Calculated properties

Calculations on Br₈MgPb₂Zn (space group C2/m) with r²SCAN+D3(BJ) yield a minimum first-shell distance around Mg of 2.693 Å and a d_max from Mg to its first coordination shell of 2.721 Å.
With HSE06, we obtain for MgO₂V (space group C2/m) a minimum first-shell distance around Mg of 2.069 Å and a d_max from Mg to its first coordination shell of 2.103 Å.